When ZnSiO<sub>3</sub> in Cm is calculated with HSE06+D3(BJ), the computed min. direct gap is 2.866 eV.
When K<sub>2</sub>SbNbO<sub>6</sub> in Pmm2 is calculated with HSE06@PBE, the computed min. direct gap is 3.289 eV.
We ran HSE06@PBE on PHF<sub>2</sub> in P2<sub>1</sub>2<sub>1</sub>2<sub>1</sub> (-2.25% biaxial strain in (001), no Poisson relaxation) and found that its computed min. direct gap is 4.038 eV.
When Sn<sub>3</sub>S<sub>4</sub>Se<sub>2</sub> in Cm is calculated with HSE06+D3(BJ), the computed min. direct gap is 1.651 eV.